Task: estimate the r2SCAN result for the antiphase boundary on (0 1 1) with displacement vector 1/2[1 0 0] in fluorite PtAl2.
Answer: radius of the largest empty sphere, measured to the nearest nucleus 2.57 Å

Task: estimate the r2SCAN+rVV10 result for the 90° H-T (head-to-tail) DW with wall plane (011) in ZrO₂ (Pca2_1, No. 29) (a twin that exchanges b and c, by the operation (a,c,b)) (remark: not checked against measurements).
Answer: calculated bandgap energy (of a single domain, on the supercell's k-mesh) 4.40 eV, calculated bandgap energy (with the walls, on the supercell's k-mesh) 4.34 eV, ΔE_VBM relative to a single domain 0.05 eV, conduction band minimum relative to that of a single domain -0.01 eV and size of the potential step across the wall 0.20 eV

Task: estimate the B3LYP-D4/C-PCM result for the second intermediate in the aqueous cleavage of the Sn-O bond of Sn(OH)3-OZn(OH)(H2O)2 (a cluster model of an oxide of In, Ga, Zn or Sn, such as IGZO or ITO) by H2O2 (keeping its O-O bond) (3 further explicit waters, etchant at 1 mol/L, a path on which the metal first binds the new group; at this point: with the bond whole and a new group other than water on the metal).
Answer: Sn(central)–O(leaving) bond length 2.506 Å

Q: What does ωB97M-V//ωB97X-D3(BJ) give for the gas-phase ligand exchange Al(N(CH3)2)3 + AlH3 → AlH(N(CH3)2)2 + AlH2(N(CH3)2) (remark: not checked against measurements)?
A: The reaction enthalpy ΔHr (298 K) is -22.4 kJ mol⁻¹, the molar Gibbs energy change on reaction at 100 °C and a pressure of 1 bar is -34.2 kJ mol⁻¹, the molar Gibbs energy change on reaction at 200 °C and a pressure of 1 bar is -37.9 kJ mol⁻¹, the molar Gibbs energy change on reaction at 300 °C and a pressure of 1 bar is -41.8 kJ mol⁻¹ and the molar Gibbs energy change on reaction at 400 °C and a pressure of 1 bar is -45.7 kJ mol⁻¹.

Q: What does r2SCAN-D4//PBE0-D3(BJ) give for the gas-phase reaction Si2Cl6 + H2O → SiCl3(OH) + SiHCl3 (remark: not checked against measurements; the barrier from the reactants' complex may be much higher)?
A: The one-step activation enthalpy at 298 K relative to the separated reactants is 136.2 kJ mol⁻¹.

Task: estimate the ωB97M-V/C-PCM//B3LYP-D4 result for the aqueous cleavage of the Si-O bond of Si(CH3)(OH)2-OSiH3 (a cluster model of a low-k organosilicate) by F⁻ with NH4⁺ (3 further explicit waters, etchant at 1 mol/L, its parts already together, associative path) (remark: this method missed its lab check; the change with temperature is unreliable).
Answer: log10 of the Eyring rate constant per bond (s⁻¹) at 80 °C and 1 M preassociated etchant 1.5

Task: estimate the r2SCAN+rVV10//rev-vdW-DF2 result for the bond scission of adsorbed SiH₂N(CH₃)₂ that gives N(CH₃)₂* and SiH₂* on Si-terminated MoSi₂(112) with the tetragonal crystal structure (remark: not checked against measurements).
Answer: reaction energy at infinite separation of the adsorbed species 0.13 eV

Task: estimate the ωB97M-V//ωB97X-D3(BJ) result for the breakup of the free negative ion Ti(O)H⁻ into TiH and O⁻ fragments (remark: not checked against measurements; unsure, as CCSD(T) disagrees).
Answer: D(0 K) 6.48 eV

Task: estimate the r2SCAN molecular dynamics result for one impact of a neutral 25 eV Ar atom on clean Si₀.₅Ge₀.₅(100) p(2x2) slab with tilted dimers (incident along the normal, on a line that passes 0.68 Å from Ge 4.4 Å below the top and 1.25 Å from Si 5.8 Å below the top, slab at 0 K) (remark: not checked against measurements; the slab is thin for this impact; one trajectory, not a mean).
Answer: final kinetic energy of the scattered Ar atom 1.84 eV, Ar energy retention on reflection 7.3 %, kinetic energy of the Ge ejected from the back 0.35 eV, exit angle of the Ge ejected from the back (from the normal) 9 degrees, θf (scattered Ar, from normal) 9 deg and change in flight direction of the Ar projectile on reflection 171 deg

Q: What does B2GP-PLYP-D3(BJ)//ωB97X-D3(BJ) give for the gas-phase dissociative ionization e⁻ + CoCp(NH3) → Co(NH3)⁺ + Cp + 2 e⁻ (remark: not checked against measurements; spin-contaminated; an electronic state is unsure)?
A: The thermochemical threshold Eth(0 K) is 10.19 eV.

Task: estimate the HSE06 on r2SCAN geometries result for an O atom (bonded to 2 In, 1 Ga and 1 Zn; 2.52 Å from the defect) at an O vacancy (charge 0; the missing O was bonded to 2 In, 1 Ga and 1 Zn; nearest metals Zn at 1.5 Å, Ga at 1.6 Å, In at 2.3 Å, In at 2.6 Å and Zn at 3.8 Å) in reduced-density amorphous InGaZnO₄ (ρ = 5.53 g cm⁻³) (remark: such values missed their lab check; a learned potential made the glass).
Answer: ¹⁷O C_Q 4.22 MHz

Q: What does ωB97X-D3(BJ) give for gaseous BCl2(dmp) (name: dichloro(3-dimethylaminopropyl)borane)?
A: The Hirshfeld partial charge on boron is 0.07 e, the partial charge per Cl atom (Hirshfeld) is -0.18 e and the Hirshfeld charge on the 3-dimethylaminopropyl ligand is 0.29 e.

Q: What does transition-state theory on HSE06-D3(BJ)//r2SCAN+rVV10 give for the reaction (O)2AlCl* + H2O → (O)2Al(OH)* + HCl (co-reactant's ligand exchange; following O-H* + AlCl3 → O-AlCl2* + HCl and then O-H* + O-AlCl2* → (O)2AlCl* + HCl; the grafted Al is bonded to two O and one OH of the surface) on hydroxylated (0001) surface of α-Al₂O₃ with a bridging OH density of 15.3 nm⁻² (1.37 nm² cell) (remark: r2SCAN+rVV10 missed its lab check on barriers; the products lie above the transition state; the saddle may be that of another motion)?
A: The log10 of the number of barrier crossings per second per free site from the gas at 1 Torr, 100 °C is 3.0, the log10 of the number of barrier crossings per second per free site from the gas at 1 Torr, 200 °C is 2.7, the log10 of the number of barrier crossings per second per free site from the gas at 1 Torr, 300 °C is 2.6, the log10 of the number of barrier crossings per second per free site from the gas at 1 Torr, 400 °C is 2.6, the log10[k(100 °C)/s⁻¹], starting from the adsorbed state is 5.4 and the log10[k(200 °C)/s⁻¹], starting from the adsorbed state is 6.8.

Task: estimate the PBE0-D3(BJ)/SMD//B3LYP-D4 with no outer waters result for the aqueous conversion of [Cu(C2H4NO2)(H2O)3]⁺ (square pyramidal, doublet, ligand bound by 1 O on N and 1 carbonyl O, protonated at amide N) to [Cu(C2H4NO2)(H2O)4]⁺ (octahedral, doublet, ligand bound by 1 O on N and 1 carbonyl O, protonated at amide N) (balanced by liquid water; ligand, in any protonation state: acetohydroxamate) (remark: not checked against measurements).
Answer: standard-state Gibbs free energy change (25 °C) 8.6 kJ mol⁻¹

Q: What does HSE06 give for interstitial F next to interstitial F in wurtzite GaN (P63mc) (charge -1, spin 1/2, about Cs symmetry, nucleus: F with 1 Ga at 1.92 Å, part of the defect, 2.28 Å from the atom with the most spin, mean of 2 alike) (remark: in a test radical the isotropic part was over 25% off the all-electron value)?
A: The a_iso(¹⁹F) is 144 MHz and the anisotropic ¹⁹F hyperfine constant b (A∥ = a + 2b) is 70.1 MHz.

Task: estimate the harmonic transition-state theory on r2SCAN+rVV10//rev-vdW-DF2 result for C₆H₆(ad) → cyclo-CCHCHCHCHCH(ad) + H(ad) on copper (111) (remark: the same calculation in rev-vdW-DF2 missed its lab check on barriers).
Answer: base-10 logarithm of the forward reaction rate constant in s⁻¹ at 200 °C -2.6, base-10 logarithm of the forward reaction rate constant in s⁻¹ at 300 °C 0.0, base-10 logarithm of the forward reaction rate constant in s⁻¹ at 400 °C 1.9, 300 °C reverse rate constant per site at unit coverages, log10(k/s⁻¹) 5.8 and log10 of the reactive sticking coefficient at 300 °C -8.2

Task: estimate the a collision-limit estimate on PBE0-D3(BJ) result for the gas-phase reaction AlH3(SMe2) → AlH3 + Me2S (remark: not checked against measurements).
Answer: upper-limit estimate of log10(k∞ / s⁻¹) at T = 200 °C 6.2, upper-limit estimate of log10(k∞ / s⁻¹) at T = 300 °C 8.0 and upper-limit estimate of log10(k∞ / s⁻¹) at T = 400 °C 9.2

Q: What does r2SCAN + Landauer transport give for Cl at the bcc Mo Σ19(116)[1-10] STGB (interstitial, 1.63 solute atoms per nm²) (remark: this method missed its lab check on pure metals' clean boundaries; may not be converged)?
A: The added area-specific resistance vs. the undoped boundary is 0.079 fΩ m², the RA is 0.930 fΩ m², the average electron reflection coefficient is 53.4 % and the Landauer conductance per unit area is 0.5744 ×10¹⁵ S/m².

Task: estimate the transition-state theory on ωB97M-V//r2SCAN+rVV10 result for the reaction Hf(NEtMe)4 → HfC12H32N4(H)* (in which the surface's O-H bond parts, with what it took from the surface in brackets; Hf(NEtMe)4 = tetrakis(ethylmethylamido)hafnium) at a full inhibitor layer of trimethoxy(propyl)silane (bound by Si(nPr)(OMe)3 + H* → SiC5H13O2* + CH4O; 2.5 per nm²), less one molecule per cell, on a-HfO₂ with a surface OH coverage of 6.7 per nm² (1.19 nm² cell, gas at 10 Pa) (remark: not checked against measurements; crowded by its periodic images; one patch of a glass that a learned potential made; with estimated vibrations).
Answer: lg(k/s⁻¹) for the reaction starting from the adsorbed state, 250 °C 8.4

Q: What does ωB97X-D3(BJ) give for gaseous RuO2F⁺ (triplet, cation of: fluorodioxoruthenium) (remark: a ground state's spin is unsure)?
A: The Hirshfeld partial charge on ruthenium is 1.24 e, the least positive Hirshfeld partial charge among the oxygen atoms is -0.07 e, the most positive Hirshfeld charge on a single O atom is -0.04 e, the Hirshfeld partial charge on fluorine is -0.12 e, the unpaired spin population on ruthenium from Hirshfeld analysis is 1.34 and the lowest Hirshfeld spin population on a single O atom is -0.04.

Q: What does DD-PBE0 on HSE06 geometries give for Cl incorporated on the C sublattice in 4H-silicon carbide (4H polytype, charge 0, spin 1/2, on the hexagonal site of C, about Cs symmetry, nucleus: C with 4 Si at 1.83 to 1.90 Å, 1.83 Å from the atom with the most spin)?
A: The isotropic ¹³C hyperfine coupling constant is 21.6 MHz, the dipolar part of the ¹³C hyperfine interaction, (A∥ − A_iso)/2 is 2.56 MHz and the spin density integrated over the atom's Voronoi cell is 0.034 electrons.

Task: estimate the B2GP-PLYP-D3(BJ)//ωB97X-D3(BJ) result for the gas-phase dissociative electron attachment e⁻ + Zn(EtCp)2 → Zn(EtCp) + EtCp⁻ (remark: not checked against measurements).
Answer: thermochemical threshold Eth(0 K) 0.88 eV

Q: What does r2SCAN with HSE06 band edges + a hydrogenic model with r2SCAN's band mass give for substitutional K in diamond-cubic germanium (in the growth that favours it most, with chemical potentials relative to the elements of -0.58 eV for K and 0 eV for Ge) (remark: an unsure finite-size correction; not converged with the cell's size; not checked against measurements)?
A: The ΔEf(q = 0) with the Fermi energy at the VBM is 4.45 eV.

Task: estimate the ωB97X-D3(BJ) result for gaseous W(C6H6)2 (name: bis(benzene)tungsten).
Answer: E_ZPE 5.572 eV